First-principles data

Formula & Symmetry & System & Theory & Calculated E_gap [eV] & observed \\
\hline
Y2Se3 & C2/m, no. 12 & +3% biaxial strain in the (001) plane & HSE & 2.0 & - \\
B5PAs2Sb2 & Imm2, no. 44 & - & r²SCAN & 0.5 & - \\
Hg2Cd2S3Se & P3m1 & - & HSE & 0.9 & - \\
ZrPb2S3Se3 & P3m1, no. 156 & - & HSE06+D3(BJ) & 0.3 & - \\
Sc2Te2S & C2/c, no. 15 & - & HSE & 0.5 & - \\
In2S3 & Imm2, no. 44 & +2% uniaxial strain along [100] & GLLB-SC & 2.2 & unstrained In2S3 (β, I41/amd): band gap = 2.0 eV (direct) \\
BaSrSn2N4 & I-4, no. 82 & +1% uniaxial strain along [110] & r²SCAN+rVV10 & 1.7 & - \\
Ca3Sc2Os & P4/mmm & - & HSE & 0.0 & - \\